DFT results

reaction CH3OH* → CH3* + OH* on Ru(0001) precovered with 1.3 dmpd per nm², 1.59 nm² cell, dmpd: 2,4-dimethylpentadienyl; r2SCAN+rVV10//rev-vdW-DF2 (remark: not checked against measurements); reaction energy at infinite separation of the adsorbed species -0.87 eV